First-principles data

Formula  Symmetry  System  Method  Remark  Result
otherwise clean In0.25Ga0.75N(10-10)  -  reaction H* + H* → H2(g) (recombinative desorption) at two bonded surface atoms (Ga-H and N-H), 1.39 nm² cell  r2SCAN+rVV10  one random arrangement of the alloy  TS distance between the two H atoms that become bonded 0.94 Å; d(Ga–H) at the TS (bond cleaved) 1.89 Å; d(N–H) at the TS (bond cleaved) 1.54 Å; minimum possible magnitude of the imaginary frequency at the saddle point 1183 cm-1
otherwise H-covered Si(001)-2×1  -  reaction GaCl3(g) → GaCl2* + Cl* (dissociative adsorption; GaCl2 goes to the Ge atom and Cl to the Si atom) at neighbouring atoms of two dimers in one row (bare Si and bare Ge), 2.36 nm² cell  RPBE//r2SCAN+rVV10  not checked against measurements  E_rxn (product vs. separated reactants) -2.08 eV
gas-phase dissociation SnH2Et → SnH2 + C2H5  -  -  B2GP-PLYP-D3(BJ)//ωB97X-D3(BJ)  not checked against measurements  D_0 1.52 eV
amorphous indium gallium zinc oxide with an atomic ratio of In:Ga:Zn = 1:3:6  -  O atom (bonded to 2 Ga and 1 Zn; 3.13 Å from the defect) at an O vacancy holding one H (charge -1; as H on metal; the missing O was bonded to 1 Ga and 3 Zn; nearest metals Ga at 1.7 Å, Zn at 2.0 Å, Zn at 2.7 Å, Zn at 3.1 Å and Zn at 3.2 Å)  DFT (r2SCAN)  such values missed their lab check; a learned potential made the glass; it may ionize in a larger cell; metals trap two of the electrons, and in HSE06 such forms are almost never as stable as charge +1  nuclear quadrupole coupling constant C_Q of ¹⁷O 5.90 MHz; EFG tensor asymmetry 0.71
gas-phase dissociation GeMe3(NEtMe)⁺ → GeMe3 + NEtMe⁺ (rearranged)  -  -  ωB97M-V//ωB97X-D3(BJ)  not checked against measurements  ΔE_diss(0 K) 1.25 eV
NH₃* → NH₂* + H* on Ru(0001) precovered with 5.9 NH/nm²  -  1.02 nm² cell  RPBE//rev-vdW-DF2  any barrier to entering the layer is left out  TS energy vs. gas-phase reactant 0.96 eV
polar Pca2₁ phase of ZrO₂ with 6.25 cat.% Al and 6.25 cat.% Ta  -  stress-free, one quasi-random Zr28Al2Ta2O64 cell, uniform polarization reversal with the polar and spacer layers swapping roles  DFT (PBEsol)  the same calculation in r2SCAN+rVV10 missed its lab check; another path to the same state is lower; real films switch at far lower fields  intrinsic Ec from the steepest slope of the path (forward) 11.4 MV/cm; intrinsic switching field from the maximum slope of the energy path, backward 9.9 MV/cm
InGaZnO₄  P2/m  aluminum-oxygen pair (Al(Zn)–Oᵢ), Ga and Zn ordered in rows, charge +1, on the O site with 2 Ga at 1.89 to 1.90 Å and 2 Zn at 1.99 to 2.34 Å, atom: Al with 5 O at 1.81 to 1.91 Å, part of the defect  r2SCAN ΔSCF  such values missed their lab check, which had only other elements  ΔEB(Al 2p) relative to Al_Ga (q = 0) 0.40 eV; Al 2p initial-state CLS vs. Al_Ga (q = 0) 0.37 eV; final-state relaxation contribution to the Al 2p BE shift (reference: Al on the Ga sublattice at charge 0) 0.03 eV
wurtzite AlN  -  nitrogen-nitrogen pair (Nᵢ–Nᵢ), charge 0, atom: N with 4 Al at 1.79 to 1.97 Å, 2.4 Å from the defect  DFT (r2SCAN)  -  ground-state partial charge on nitrogen from Bader analysis -2.36 e; change in N Bader charge relative to the perfect crystal 0.04 e
Pt single atom on suspended monolayer h-BN containing a four-atom vacancy cluster (B + 3 nearest neighbours)  -  -  r2SCAN+rVV10  not checked against measurements; the atom falls into the opening, which then holds it; leaving the opening costs more  penetration barrier through the sheet from the landing site 0.00 eV
reaction MoOCl4(g) + Si2H6(g) → Mo(s) + 2 SiCl2(g) + 3 H2(g) + 1/2 O2(g)  -  -  ωB97M-V with measured sublimation enthalpies  this method missed its lab check  reaction enthalpy at 298 K 0.72 eV
amorphous indium gallium zinc oxide with an atomic ratio of In:Ga:Zn = 5:1:6  -  In atom (neighbours O at 2.11, 2.13, 2.15 and 2.25 Å; H at 1.85 Å; nearest metal Ga at 3.20 Å; 1.65 Å from the defect) at an O vacancy holding one H (charge -1; as H on metal; the missing O was bonded to 4 In; nearest metals In at 1.7 Å, In at 2.2 Å, In at 2.3 Å, In at 2.6 Å and In at 3.7 Å)  LAK on r2SCAN geometries  such values missed their lab check, which had only other elements; a learned potential made the glass; it may ionize in a larger cell; metals trap two of the electrons, and in HSE06 such forms are almost never as stable as charge +1  ¹¹⁵In NMR quadrupolar coupling parameter C_Q 343 MHz; EFG tensor asymmetry 0.55
the gas-phase protolysis RhCl(CO)2 + HN(CH3)2 → Rh(N(CH3)2)(CO)2 + HCl  -  -  ωB97X-D3(BJ)  -  length of the newly formed Rh–N bond in the first product 1.91 Å; first-product Mayer bond order for the newly created Rh–N bond 0.80; Hirshfeld charge of Rh in the first product 0.22 e; d(H–Cl) of the new bond in the second product 1.28 Å; H-Cl Mayer BO (bond formed, product 2) 0.99
wurtzite GaN  P6₃mc  boron-nitrogen pair (B(Ga)–Nᵢ), charge 0, spin 1/2, about Cs symmetry, nucleus: Ga with 4 N at 1.91 to 1.95 Å, 3.64 Å from the atom with the most spin, mean of 2 alike  r2SCAN on HSE06 geometries  the isotropic part lacks core polarization; in a test radical the isotropic part was over 25% off the all-electron value  A_iso(⁶⁹Ga) 14.0 MHz; Ga-69 dipolar hyperfine constant A_dip (A∥ = A_iso + 2A_dip) 1.19 MHz
amorphous HfO2 and amorphous SiO2 between TiN(001) electrodes with 1.7 more O per nm²  -  added F atom (bonded to 1 Si at 1.63 Å and 1 Ti at 2.23 Å with an angle of 158°; 2.1 Å into the amorphous SiO2 from the electrode's outer plane) at F on O's site (2.1 Å into the amorphous SiO2 from the electrode's outer plane) in a stack  DFT (r2SCAN)  one small model of the interface  ground-state atoms-in-molecules (AIM) charge on F -0.89 e; occupancy gain of the atom carrying the core hole (states within about ±1 eV of EF) 0.00
Br-substituted hydroxylated α-Al₂O₃(0001), initially 15.3 bridging OH per nm², with 10.2 per nm² of them replaced by Br  -  reaction OH(surface) + HBr(g) → Br(surface) + H2O(g), 1.37 nm² cell  r2SCAN+rVV10  not checked against measurements; a rebuilt layer, which a real surface needn't reach  mean reaction energy between zero coverage and this coverage 0.56 eV; average ΔE of reaction over the coverage range from 5.1 per nm² to the present coverage 0.65 eV
Al(C₂H₅)₃(ads) on (Al,Ni)-terminated NiAl(110) with Cl preadsorbed at 6.4 nm⁻²  -  0.94 nm² cell  RPBE//rev-vdW-DF2  the same calculation in rev-vdW-DF2 missed its lab check on clean surfaces; the layer rearranges into a higher form than its reference, and a lower one may exist; it may split as it lands; the search may have missed a lower arrangement of the layer  Ead (negative = bound) 0.59 eV
rupture of the Si–N linkage upon HF₂⁻ attack on SiF₃–NH₂ (a molecular model of silicon nitride) in aqueous media  -  3 further explicit waters, etchant at 1 mol/L, an alternative to the lowest path found, associative path  DLPNO-CCSD(T)/CBS//B3LYP-D4 plus ωB97M-V/SMD solvation  this method missed its lab check; rough, as a constrained structure stands in for a saddle; ωB97M-V's Si-N barriers are far below those from measured etch rates  free energy of activation ΔG_act (25 °C, max. rise from reactants or any prior minimum) 60.6 kJ/mol
pseudomorphic Cu on the bare Ti-face of TiN(111)  -  2 monolayers  r2SCAN+rVV10  the slab's magnetism may be an artefact  work function (WF) 4.48 eV; nearest-neighbour distance between first-layer atoms and substrate Ti atoms 2.65 Å; net atomic charge from Bader analysis, per first-layer atom -0.53 e; magnitude of the Hirshfeld spin population N↑ − N↓ per atom in the top layer 0.00 μB; d-band center of the top layer relative to the Fermi level -1.97 eV
gas-phase reaction TaF4(OH) → TaF3(OH) + F  -  -  a collision-limit estimate on ωB97M-V//PBE0-D3(BJ)  not checked against measurements  upper-bound log10 k(p→∞) at 200 °C, with k in s⁻¹ -46.1; upper-bound log10 k(p→∞) at 300 °C, with k in s⁻¹ -35.0; upper-bound log10 k(p→∞) at 400 °C, with k in s⁻¹ -27.1
MoC  P-6m2  Cu migration by the vacancy mechanism, on Mo's site, paired with a vacancy of Mo  RPBE on r2SCAN geometries  not checked against measurements; activation energies built on it missed their lab check  in-plane migration barrier, (001) plane 2.71 eV; upper bound on the migration barrier for three-dimensional diffusion 3.38 eV; maximum saddle-point energy of the dopant-moving jumps, with the lowest dopant–vacancy pair as zero 1.55 eV
H_i defect in amorphous In-Ga oxide, cation ratio In:Ga = 1:5  -  -  HSE06 (relaxed in HSE06)  a learned potential made the glass; not checked against measurements; a larger cell would probably lower r2SCAN's barrier at some sites  site-to-site spread (SD) of the lowest single-jump barrier, metal-site H to OH, q = -1 0.31 eV
clean (110) surface of tungsten in comparison with amorphous SiO₂ bearing 4.1 OH per square nanometer  -  initial uptake of HfCl4 after the inhibitor C6H6 (100 Pa; a layer with a one-molecule gap in each cell wherever it stays), precursor at 10 Pa  transition-state theory on optB88-vdW//r2SCAN+rVV10 (no better than guessing on published processes)  r2SCAN+rVV10 missed its lab check on sticking probabilities; first steps on ideal surfaces, not a film's selectivity; one patch of a glass that a learned potential made; the slab has a lower form; this approach missed its lab check on selectivity; uptake on W(110) may be too high  lg of the substrate-to-substrate uptake rate ratio, W(110) divided by SiO₂, T = 150 °C 0.0; lg of the substrate-to-substrate uptake rate ratio, W(110) divided by SiO₂, T = 250 °C 0.0; lg of the substrate-to-substrate uptake rate ratio, W(110) divided by SiO₂, T = 350 °C 0.1
H-covered Si(001)-2×1  -  band of the rock of BH2 bonded to Ge and Si (mixed with the bend of SiH bonded to three Si; one mode per cell) at the reacting site after the step BH3(g) + H* → BH2* + H2(g) (at a surface Ge atom next to Si), 2.4 nm² cell  rev-vdW-DF2  not checked against measurements; the product may have lower forms  surface-normal component of the infrared intensity per cell 0.1 km/mol
SiO₂ on the polar planes of SiC (4H polytype)  -  Si atom (bonded to 1 O at 1.69 Å, 1 H at 1.72 Å and 3 C at 1.90 to 1.91 Å; bonded to the added H; 0.8 Å into the 4H-SiC from the interface at the Si face (0001) of 4H-SiC) at interstitial H (charge -1; 2.5 Å into the 4H-SiC from the interface at the Si face (0001) of 4H-SiC) in a stack  r2SCAN ΔSCF on HSE06 geometries  atoms' shifts narrowly missed their lab check; one small model of the interface; the frozen core made Si's shifts 12% too large in test molecules  Si 2p core-level shift relative to the mean binding energy inside defect-free 4H-SiC -0.30 eV
NaPd₃Si₂  Imm2  r2SCAN structure, axes c < a < b  r2SCAN + Boltzmann transport with a constant mean free path  this method missed its lab check  Hall carrier density at 295 K from the absolute value of the average Hall coefficient 1.12 ×10²² cm⁻³; carrier Hall mobility normalised to a mean free path of 1 nm at 295 K 1.94 cm²/Vs
hydrogen-terminated germanium (110) with one Ge-H bond per top-layer atom  -  etch step (*Ge)(*GeH)2GeF + H2O(g) → (*Ge)(*GeH)GeF(OH) + *GeH2 (H2O breaking the Ge-Ge chain bond), 1.36 nm² cell  r2SCAN+rVV10  its k-points omit Γ, so the gap may be too wide  energy of the highest occupied state of the initial slab, referenced to vacuum -5.18 eV; E_LUMO (slab, before reaction, vs. vacuum) -3.05 eV
cubic Sc₂O₃  Ia3̄  zirconium atom occupying a scandium lattice site (Zr(Sc)), in its lowest form at each charge  DFT (r2SCAN)  not checked against measurements  V_rel (q = -1, EF = VBM) 6.3 Å^3; relaxation volume in charge state -1 with the Fermi level at the conduction band minimum 5.0 Å^3; min. slope of formation energy vs. (001) biaxial tensile strain across orientational variants of the defect, q = -1, EF = VBM -83 meV/%; maximum dE_f/dε over defect orientations for biaxial tensile strain in the (001) plane, q = -1, EF at the VBM -73 meV/%; strain derivative of the defect formation energy for uniaxial stress along [110] (tensile strain positive), charge state -1, EF at the VBM, minimum over defect orientations -57 meV/%; maximum strain derivative of the defect formation energy over orientations, uniaxial tension along [110], charge state -1, Fermi level at the VBM -6 meV/%
interstitial In atom in organosilicate glass (SiCOH) with one methyl per three Si atoms  -  mean over cells' lowest sites  HSE06 on r2SCAN geometries  not checked against measurements; the glass is a bond-switching model  transition level ε(2+/1+) measured from the VBM 0.22 eV; transition level ε(1+/0) measured from the VBM 5.21 eV
an O vacancy with added 2 H near the interface of amorphous SiO2 on amorphous InGaZnO4  -  3.3 Å into the amorphous InGaZnO4 from interface 1  DFT (r2SCAN)  one site in one model; shallow levels aren't counted; the passivant doesn't stay bonded at the defect; includes a wider rearrangement of the stack  most stable charge state over the full EF range of the a-InGaZnO₄ bandgap 4 e
bare TiN(111), ending in Ti  -  surface Ti atom (bonded to 6 N; 2.3 Å below the surface's top heavy atom; one of 12 alike)  RPBE ΔSCF on r2SCAN+rVV10 geometries  its lab check passed, but had no case like this; its calibration, in a metal, may not carry over  binding energy Eb of the titanium 2p3/2 level with respect to the Fermi energy after calibration to one experimental line 454.69 eV
Σ5 [001] symmetric tilt GB with (310) boundary plane in fcc Ir  -  -  DFT (r2SCAN)  -  radius of the largest sphere that contains no nucleus 2.13 Å